Calculations on MgCd4S5 (R3m) with MACE-MPA-0 (machine-learned potential) yield an E_form of -0.80 eV/atom.
With DFT-r2SCAN, we obtain for a neutral vacant Cu site in CaCuGa2Pt (I-4m2) (25-atom cell) a mean outward relaxation of the nearest neighbours around the defect of -0.216 angstrom and a largest displacement of a host atom of 0.364 angstrom.
Calculations on the Nb2Pd(100) surface (Fmmm) (3.6 Å film) with vdW-DF2 yield a WF of 3.88 eV.
Calculations on a neutral Zn-on-Bi antisite defect in BiPd6Zn (P4/mmm) (32-atom cell, from the pure elements) with SevenNet-0 (machine-learned potential) yield an energy of formation of -0.25 eV.
With optB88-vdW, we obtain for a Na-for-Ca substitution in CaF6Zr (Cmme) (1 in 4) a net spin magnetic moment per cell of 0.984 μ_B and a largest local spin magnetic moment μ_spin of 0.136 μ_B.
Calculations on a (101) film of PtTe (about 14 Å thick, with Se for the outermost Te) with DFT-PBEsol yield an ionization potential of 5.13 eV.
Calculations on ordered Mg0.5Cd0.5Te (P4/mmm) with PET-OMat-S (machine-learned potential) yield an atomic volume of 27.9 Å^3/atom.
Calculations on a Ti-for-Sn substitution in IrSn2 (Fm-3m) (1 in 16) with TPSS (remark: doubtful: it includes the strain energy of another functional's geometry) yield a substitutional energy of -0.96 eV.
Calculations on a neutral vacant Ru site in Al2CuPt2Ru (P-4m2) (24-atom cell) with r2SCAN+SOC yield a density of states within about 0.4 eV of the Fermi energy of 0.659 states/eV per atom.
Calculations on Nb3Si2 (P4/mbm) with MS-B86bl yield an E_form of -0.64 eV/atom.
With HSE06@PBE, we obtain for the ordered ZnS0.5Te0.5(11-20) surface (R3m) (4.0 Å film) a calculated Eg^dir of 3.606 eV.
Calculations on CsCuF3 (I4/mcm) with MS2 (remark: doubtful: it includes the strain energy of another functional's geometry) yield an E_form of -1.97 eV/atom.
Calculations on a N-for-O substitution (site 1 of 6) in CoI2O6 (P21) (1 in 24) with DFT-r2SCAN yield an a of 5.504 angstrom, a lattice parameter b of 5.122 angstrom, a c-axis length of 9.384 angstrom, a ⟨dNN⟩ (dopant site, 2-fold coordination) of 1.869 angstrom and a ΔV/V (per-atom volumes) of -0.123 %.
With DFT-PBEsol, we obtain for the CeCuOTe(101) surface (P4/nmm) (11.1 Å film) a density of states within about 0.2 eV of the Fermi energy of 1.652 states/eV per atom, a spin polarization near the Fermi level of 97.60 % and a largest local spin magnetic moment μ_spin of 0.844 μ_B.
With DFT-HSE06, we obtain for the Pt5Rh6Ta(010) surface (Cmmm) (17.4 Å film) a density of states within about 0.2 eV of the Fermi energy of 0.800 states/eV per atom.
Calculations on an Ir-for-As substitution in As2BaNi2O8 (R-3) (1 in 8) with RS-DDH yield a calculated widest band gap in the vicinity of the Fermi level of 3.151 eV, a calculated energy separation between the highest filled and lowest empty states of 3.151 eV, a net spin magnetic moment per cell of 16 μ_B and a largest local spin magnetic moment μ_spin of 1.754 μ_B.
With DFT (LDA), we obtain for Sb substituting for Ge in Ti4Co7Ge6 (Im-3m) (16.7% Sb) a density of states within about 0.4 eV of the Fermi energy of 0.903 states/eV per atom.
Calculations on C49-Si2Ti with optB88-vdW yield a density of states within about 0.4 eV of the Fermi energy of 0.292 states/eV per atom.
Calculations on a neutral vacant N site (next to 1 Al, 3 Sc and 2 Y) in Al2N6Sc3Y (C2/m) (36-atom cell, from the pure elements) with DFT-r2SCAN yield an energy of formation of 3.92 eV.
Calculations on a (311) film of Li2O (about 14 Å thick, with Cu for the outermost Li) with HSEsol yield a calculated Eg^dir of 3.493 eV.
Calculations on Sb substituting for Sn (next to 6 Te) in PbSn4STe4 (I4/mmm) (25% Sb) with DFT-r2SCAN (remark: doubtful: the cells may differ in a second way, such as a distortion that only some of them made, so their differences needn't come from the stated change) yield an a of 4.473 angstrom, a c-axis length of 31.54 angstrom, a ⟨dNN⟩ (dopant site, 6-fold coordination) of 3.141 angstrom and a ΔV/V (per-atom volumes) of 1.030 %.
With DFT-r2SCAN, we obtain for the ordered BeSe0.5Te0.5(110) surface (I-42d) (7.6 Å film) an ionization potential of 5.91 eV.
Calculations on Pt substituting for Pd in ZrPdIn5 (P4/mmm) (1 in 4) with DFT (LDA) (remark: doubtful: it includes the strain energy of another functional's geometry) yield a substitutional energy of -0.04 eV.
With DFT-r2SCAN, we obtain for C substituting for B in VW2B2 (P4/mbm) (1 in 12) an a of 5.862 angstrom, a c-axis length of 3.132 angstrom, an avg. dopant–NN distance of 1.980 angstrom and a ΔV/V (per-atom volumes) of -0.443 %.